Computed values

compound, space group, theory, result
InScLi2, Fm-3m, GGA-PBEsol, density ρ 4.12 g/cm^3; Fermi-level density of states 0.27 per eV per atom
NaMgPO4, Pc, r2SCAN+rVV10, magnetization M 0.00 μB per atom